CaMg3La2Ir4 (C222, orthorhombic) by r2SCAN -> density of states within about 0.2 eV of the Fermi level 0.413 states/eV per atom